First-principles data

We ran hybrid DFT (HSE06) on Ir_{Zr} in monoclinic zirconia (P2_1/c, monoclinic) (charge +1, spin 1, about C1 symmetry, nucleus: O with 1 Ir at 1.85 Å and 2 Zr at 2.18 to 2.27 Å, 1.85 Å from the atom with the most spin) (remark: the ground state is unsure) and found that its local p-channel spin population (PAW-sphere projection) is 0.239 electrons. When Ga on Ge's site next to Si on Ge's site in rutile GeO2 (P42/mnm) (charge +1, spin 1, about Cs symmetry, nucleus: O with 1 Si at 1.83 Å and 2 Ge at 1.92 Å, 4.86 Å from the atom with the most spin, mean of 2 alike) is calculated with hybrid DFT (HSE06), the local p-channel spin population (PAW-sphere projection) is 0.051 electrons. When C on O's site next to interstitial Cu in monoclinic HfO2 (P21/c) (charge 0, spin 1/2, on the O site with 4 Hf at a mean 2.20 Å, about C1 symmetry, nucleus: O with 3 Hf at 2.05 to 2.14 Å, 2.9 Å from the atom with the most spin) is calculated with hybrid DFT (HSE06), the local p-channel spin population (PAW-sphere projection) is 0.019 electrons. When the B_{Si}-B_{Si} complex in hafnium silicate (I4_1/amd, tetragonal) (charge -1, spin 1/2, about C1 symmetry, nucleus: O with 1 B at 1.45 Å and 2 Hf at 2.13 to 2.23 Å, 2.51 Å from the atom with the most spin) is calculated with hybrid DFT (HSE06) (remark: this charge is never the stable one), the local p-channel spin population (PAW-sphere projection) is 0.032 electrons. When the V_{O}-Ga_{Ti} complex in rutile titanium dioxide (charge 0, spin 1/2, about C1 symmetry, nucleus: O with 3 Ti at 1.85 to 2.02 Å, 2.02 Å from the atom with the most spin) is calculated with hybrid DFT (HSE06) (remark: the defect's images may have set the spin's place), the local p-channel spin population (PAW-sphere projection) is -0.010 electrons. We ran hybrid DFT (HSE06) on the Mg_{Al}-Ga_{Al} complex in theta-alumina (C2/m, monoclinic) (charge +1, spin 1, on the Al site with 4 O at a mean 1.77 Å and the Al site with 6 O at a mean 1.93 Å, about C1 symmetry, nucleus: O with 2 Al at 1.83 to 1.97 Å and 1 Mg at 2.10 Å, 3.18 Å from the atom with the most spin) and found that its local p-channel spin population (PAW-sphere projection) is 0.646 electrons. When the Y_{Al}-Ti_{Al} complex in aluminum nitride (charge 0, spin 1/2, about Cs symmetry, nucleus: N with 2 Al at 1.84 Å, 1 Ti at 2.01 Å and 1 Y at 2.16 Å, 2.01 Å from the atom with the most spin) is calculated with hybrid DFT (HSE06), the local p-channel spin population (PAW-sphere projection) is 0.007 electrons. When N on O's site next to Zn on In's site in bixbyite In2O3 (Ia-3) (charge +2, spin 1, on the In site with 6 O at a mean 2.19 Å, about C1 symmetry, nucleus: O with 1 N at 1.26 Å, 1.26 Å from the atom with the most spin) is calculated with hybrid DFT (HSE06), the local p-channel spin population (PAW-sphere projection) is 0.460 electrons. When vanadium on the boron site in c-boron nitride (charge +1, spin 1/2, about D2d symmetry, nucleus: N with 3 B at 1.55 to 1.57 Å and 1 V at 1.79 Å, 1.79 Å from the atom with the most spin, mean of 4 alike) is calculated with hybrid DFT (HSE06), the local p-channel spin population (PAW-sphere projection) is -0.014 electrons. When Mg on Ti's site next to a vacancy of O in tetragonal SrTiO3 (I4/mcm) (charge +1, spin 1/2, on the O site with 4 Sr and 2 Ti at a mean 2.49 Å, about C1 symmetry, nucleus: O with 2 Ti at 1.93 to 2.02 Å and 3 Sr at 2.65 to 2.85 Å, 2.85 Å from the atom with the most spin) is calculated with hybrid DFT (HSE06) (remark: this charge is never the stable one; some of the distortion may be the host's own), the local p-channel spin population (PAW-sphere projection) is 0.029 electrons. We ran hybrid DFT (HSE06) on the H_{i}-Be_{C} complex in carbon (Fd-3m, cubic) (charge 0, spin 1/2, about Cs symmetry, nucleus: Be with 1 H at 1.25 Å and 4 C at 1.58 to 1.87 Å, part of the defect, 1.8 Å from the atom with the most spin) (remark: probably depends on the cell's size) and found that its local p-channel spin population (PAW-sphere projection) is 0.067 electrons. We ran hybrid DFT (HSE06) on the V_{Y}-Ge_{Y} complex in cubic yttrium oxide (charge -1, spin 1/2, on the Y site with 6 O at a mean 2.28 Å and the Y site with 6 O at a mean 2.28 Å, about C1 symmetry, nucleus: O with 2 Y at 2.21 to 2.22 Å, with the most spin) (remark: this charge is never the stable one) and found that its local p-channel spin population (PAW-sphere projection) is 0.702 electrons. We ran hybrid DFT (HSE06) on Hf on Ga's site next to Li on Ga's site in β-Ga2O3 (C2/m) (charge 0, spin 1/2, on the Ga site with 6 O at a mean 2.00 Å and the Ga site with 6 O at a mean 2.00 Å, about C1 symmetry, nucleus: O with 2 Ga at 1.80 to 1.81 Å and 1 Li at 1.98 Å, 2.91 Å from the atom with the most spin) and found that its local p-channel spin population (PAW-sphere projection) is 0.029 electrons. We ran hybrid DFT (HSE06) on Al on Hf's site next to N on O's site in HfZrO4 (Pc) (polar orthorhombic phase, Hf and Zr in alternate (001) planes, charge +3, spin 1/2, on the O site with 2 Hf and 1 Zr at a mean 2.11 Å, about C1 symmetry, nucleus: O with 1 N at 1.34 Å and 2 Zr at 2.22 to 2.32 Å, 1.34 Å from the atom with the most spin) and found that its local p-channel spin population (PAW-sphere projection) is 0.088 electrons. When the V_{Sn}-Ta_{Sn} complex in cassiterite (tin dioxide) (charge -2, spin 1/2, about C1 symmetry, nucleus: O with 2 Sn at 2.07 to 2.10 Å, with the most spin) is calculated with hybrid DFT (HSE06), the local p-channel spin population (PAW-sphere projection) is 0.724 electrons. We ran hybrid DFT (HSE06) on the Ti_{Si}-Be_{Si} complex in 4H-silicon carbide (P6_3mc, hexagonal) (4H polytype, charge -1, spin 1/2, on the hexagonal site of Si and the quasi-cubic site of Si, about C1 symmetry, nucleus: Be with 3 C at 1.82 to 1.84 Å, part of the defect, 2.25 Å from the atom with the most spin) and found that its local p-channel spin population (PAW-sphere projection) is 0.021 electrons. We ran hybrid DFT (HSE06) on the Mn_{Ga}-Be_{Ga} complex in gallium nitride (charge +1, spin 1, about Cs symmetry, nucleus: N with 1 Mn at 1.83 Å and 3 Ga at 2.02 to 2.04 Å, 1.83 Å from the atom with the most spin, mean of 2 alike) and found that its local p-channel spin population (PAW-sphere projection) is -0.059 electrons. We ran hybrid DFT (HSE06) on the N_{O}-La_{Zr} complex in zirconium silicate (I4_1/amd, tetragonal) (charge 0, spin 1, about Cs symmetry, nucleus: O with 1 Si at 1.63 Å and 2 Zr at 2.15 to 2.30 Å, 2.59 Å from the atom with the most spin, mean of 2 alike) (remark: the ground state is unsure) and found that its local p-channel spin population (PAW-sphere projection) is 0.058 electrons. When Ag on Zn's site next to Na on Zn's site in wurtzite ZnO (P63mc) (charge 0, spin 1, about Cs symmetry, nucleus: O with 3 Zn at 1.96 to 1.97 Å and 1 Ag at 2.13 Å, 2.13 Å from the atom with the most spin) is calculated with hybrid DFT (HSE06), the local p-channel spin population (PAW-sphere projection) is 0.071 electrons. When F on O's site next to Sr on La's site in hexagonal La2O3 (P-3m1) (charge +1, spin 1/2, on the O site with 6 La at a mean 2.73 Å, about C1 symmetry, nucleus: O with 5 La at 2.79 to 2.83 Å, 1 Sr at 2.83 Å and 6 O at 2.98 to 3.19 Å, with the most spin) is calculated with hybrid DFT (HSE06) (remark: a lower, rearranged state exists), the local p-channel spin population (PAW-sphere projection) is 0.674 electrons. When the V_{Mg}-F_{O} complex in magnesium oxide (charge +2, spin 3/2, about C2v symmetry, nucleus: O with 6 Mg at 2.08 to 2.14 Å, 5.12 Å from the atom with the most spin, mean of 2 alike) is calculated with hybrid DFT (HSE06) (remark: HSE06, which gave the structure, may spread the hole too far), the local p-channel spin population (PAW-sphere projection) is 0.026 electrons.